{"formula": "MgCN2", "sg": "R-3m", "case": "Ga substituting for Mg, 6.25% Ga", "xc": "HLE17", "net spin moment of the cell [μB]": 0.991, "largest spin moment on one atom [μB]": 0.412}
{"formula": "double perovskite CaHe2ZrF6", "case": "neutral vacant Ca site, 40-atom cell", "xc": "r2SCAN+D3(BJ)-ATM", "net spin moment of the cell [μB]": 2}
{"formula": "Mg3HgS4", "sg": "Cmmm", "case": "As substituting for S (next to 2 Hg and 4 Mg), 1 in 16", "xc": "optPBE-vdW", "remark": "doubtful", "net spin moment of the cell [μB]": 0.241, "largest spin moment on one atom [μB]": 0.038}
{"formula": "rhombohedral BTO", "sg": "R3m", "case": "Rb at the Ba position, 1 in 9", "xc": "N12", "remark": "doubtful", "net spin moment of the cell [μB]": 0.999}
{"formula": "Ga2Al4P3As3", "sg": "P3m1", "case": "Ge at the Ga position (site 1 of 2), 1 in 8", "xc": "MS2", "remark": "doubtful: the moment doesn't fit the electron count, so bands are partly filled on this k-mesh", "net spin moment of the cell [μB]": 0.569, "largest spin moment on one atom [μB]": 0.061}
{"formula": "Ni2Mo3O8", "sg": "P63mc", "case": "Au at the Ni position (6-fold site), 1 in 4", "xc": "LDA", "remark": "doubtful: the moment doesn't fit the electron count, so bands are partly filled on this k-mesh", "net spin moment of the cell [μB]": 5.873, "largest spin moment on one atom [μB]": 1.457}
{"formula": "CsLiCdO2", "sg": "C2/m", "case": "neutral H interstitial, 30-atom cell", "xc": "GGA-PBEsol", "remark": "doubtful", "net spin moment of the cell [μB]": 0.165, "largest spin moment on one atom [μB]": 0.008}
{"formula": "CdZn3SeTe3", "sg": "R3m", "case": "Bi substituting for Te (site 3 of 3), 1 in 12", "xc": "GGA-PBEsol", "remark": "doubtful: the moment doesn't fit the electron count, so bands are partly filled on this k-mesh", "net spin moment of the cell [μB]": 0.556, "largest spin moment on one atom [μB]": 0.107}
{"formula": "β-gallium nitride", "case": "Au at the Ga position, 1 in 16", "xc": "r2SCAN+rVV10", "net spin moment of the cell [μB]": 2, "largest spin moment on one atom [μB]": 0.461}
{"formula": "Ca6Sn2O", "sg": "Fm-3m", "case": "Mn substituting for Sn, 1 in 8", "xc": "r2SCAN+rVV10", "remark": "doubtful: the moment doesn't fit the electron count, so bands are partly filled on this k-mesh", "net spin moment of the cell [μB]": 5.5, "largest spin moment on one atom [μB]": 5.130}
{"formula": "selenium monosulfide", "sg": "P212121", "case": "P at the S position (site 2 of 2), 1 in 16", "xc": "r2SCAN+D3(BJ)-ATM", "net spin moment of the cell [μB]": 1, "largest spin moment on one atom [μB]": 0.270}
{"formula": "full-Heusler MnCu2In", "case": "Ti at the Mn position, 1 in 8", "xc": "GGA-PBEsol", "remark": "doubtful", "net spin moment of the cell [μB]": 25.72}
{"formula": "Cu2NiSnO4", "sg": "P2/m", "case": "Mg substituting for Cu (site 1 of 2), 1 in 8", "xc": "GGA-PBEsol", "remark": "doubtful: the moment doesn't fit the electron count, so bands are partly filled on this k-mesh", "net spin moment of the cell [μB]": 7.722, "largest spin moment on one atom [μB]": 1.504}
{"formula": "SiO2", "sg": "C2/c", "case": "V substituting for Si (site 2 of 2), 1 in 18", "xc": "r2SCAN+D3(BJ)", "remark": "doubtful: the cell isn't fully relaxed", "net spin moment of the cell [μB]": 1, "largest spin moment on one atom [μB]": 0.789}
{"formula": "MgZn7O8", "sg": "R3m", "case": "Sn substituting for Zn (site 4 of 7), 1 in 21", "xc": "EV93", "net spin moment of the cell [μB]": 0.001, "largest spin moment on one atom [μB]": 0.000}
{"formula": "HfZr2CrN4", "sg": "I-4m2", "case": "neutral vacant Hf site, 32-atom cell", "xc": "BLYP", "remark": "doubtful", "net spin moment of the cell [μB]": 10.44}
{"formula": "Hf6PtSn", "sg": "Pm-3", "case": "Fe at the Pt position, 1 in 4", "xc": "MVS", "remark": "doubtful", "net spin moment of the cell [μB]": 1.037}
{"formula": "Ta3VN4", "sg": "P-6m2", "case": "neutral V vacancy, 32-atom cell", "xc": "optB86b-vdW", "remark": "doubtful: the moment doesn't fit the electron count, so bands are partly filled on this k-mesh", "net spin moment of the cell [μB]": 1.246, "largest spin moment on one atom [μB]": 0.401}
{"formula": "CsRbCdHgSb2", "sg": "P3m1", "case": "neutral vacant Rb site, 24-atom cell", "xc": "AM05", "remark": "doubtful", "net spin moment of the cell [μB]": 0.001, "largest spin moment on one atom [μB]": 0.000}
{"formula": "Mg2InAl3O8", "sg": "C2/m", "case": "neutral vacant Al site (4-fold site), 28-atom cell", "xc": "LAK", "net spin moment of the cell [μB]": 3, "largest spin moment on one atom [μB]": 0.725}
{"formula": "SrZrGe2O7", "sg": "C2", "case": "N at the O position (site 3 of 4), 1 in 21", "xc": "r²SCAN", "net spin moment of the cell [μB]": 1, "largest spin moment on one atom [μB]": 0.662}
{"formula": "ScAu3O6", "sg": "P-1", "case": "Pt substituting for Au (site 1 of 3), 1 in 9", "xc": "rVV10", "net spin moment of the cell [μB]": 0.999, "largest spin moment on one atom [μB]": 0.440}
{"formula": "Y2Ni4ZnAs3", "sg": "C222", "case": "Co at the Ni position (site 2 of 3), 1 in 12", "xc": "GGA-PBEsol", "remark": "doubtful", "net spin moment of the cell [μB]": 1.167}
{"formula": "Re2SeTe3", "sg": "P-1", "case": "neutral Re self-interstitial, 36-atom cell", "xc": "GGA-PBEsol", "remark": "doubtful", "net spin moment of the cell [μB]": 0.000, "largest spin moment on one atom [μB]": 0.000}
{"formula": "Rb3PoH", "sg": "R-3m", "case": "neutral Rb self-interstitial, 35-atom cell", "xc": "r²SCAN", "remark": "doubtful: the moment doesn't fit the electron count, so bands are partly filled on this k-mesh", "net spin moment of the cell [μB]": 0.750, "largest spin moment on one atom [μB]": 0.101}
{"formula": "Cs2Al2P2O9", "sg": "P-1", "case": "neutral Al vacancy, 45-atom cell", "xc": "MS0", "net spin moment of the cell [μB]": 3, "largest spin moment on one atom [μB]": 0.734}
{"formula": "SnGe2Si13", "sg": "P-42m", "case": "In substituting for Ge (site 1 of 2), 1 in 4", "xc": "HSE", "remark": "doubtful", "net spin moment of the cell [μB]": 0.999}
{"formula": "Sr3Ga2As4", "sg": "C2/c", "case": "neutral vacant Ga site, 36-atom cell", "xc": "r²SCAN", "net spin moment of the cell [μB]": 1, "largest spin moment on one atom [μB]": 0.307}
{"formula": "TaTe2H", "sg": "R3m", "case": "Bi substituting for Te (site 2 of 2), 1 in 32", "xc": "LDA", "remark": "doubtful", "net spin moment of the cell [μB]": 0.200, "largest spin moment on one atom [μB]": 0.040}
{"formula": "HfSeH2", "sg": "R-3m", "case": "neutral vacant Hf site, 32-atom cell", "xc": "r2SCAN+D3(BJ)", "remark": "doubtful: the moment doesn't fit the electron count, so bands are partly filled on this k-mesh", "net spin moment of the cell [μB]": 0.875, "largest spin moment on one atom [μB]": 0.462}
{"formula": "thallium cadmium chloride", "sg": "Imma", "case": "Se at the Cl position (site 2 of 2), 1 in 18", "xc": "TM", "net spin moment of the cell [μB]": 1.004, "largest spin moment on one atom [μB]": 0.459}
{"formula": "Cs6Fe2O5", "sg": "Cm", "case": "Rb at the Cs position (18-fold site), 1 in 12", "xc": "r²SCAN", "net spin moment of the cell [μB]": 0.000, "largest spin moment on one atom [μB]": 3.262}